Calculated properties

## reduced-density amorphous InGaZnO₄ (ρ = 5.53 g cm⁻³), Ga atom (bonded to 4 O at 1.80 to 1.94 Å), pristine, quenched model 2
r2SCAN results
remark: such values missed their lab check; a learned potential made the glass; the sign means little, as η is near 1
⁷¹Ga quadrupolar coupling constant C_Q: -21.4 MHz
quadrupolar asymmetry: 0.96